Calculated properties

Crystal, Symmetry, measured, Method, Calculated band-gap energy [eV]
LiZn3SbSe2, "Imm2, orthorhombic", -, HSE06, 1.3
SrCu2O2, "I4_1/amd, tetragonal", band gap = 3.3 eV (298 K), HSE06, 3.2
TiFe3, "Pm-3m, cubic", -, r²SCAN, 0.0
Ac2CdO4, "I4/mmm, tetragonal", -, HSE06, 1.2
YCuAs2, "P4/nmm, tetragonal", -, r2SCAN+rVV10, 0.0
GaNbF6, "R-3, rhombohedral", -, G0W0 with spin-orbit coupling, 6.7
KBeSb, "P4/nmm, tetragonal", -, HSE06, 0.6
Be4PbAs3, "P4/mmm, tetragonal", -, r²SCAN, 0.0
KBrO3, "R3m, rhombohedral", -, HSE06, 5.2
CsBi2CuS4, Cmc21, -, HSE06, 1.3
K2ZrS3, "C2/c, monoclinic", -, HSE06, 2.6
LiBeSi2P, "P3m1, trigonal", -, HSE06, 1.3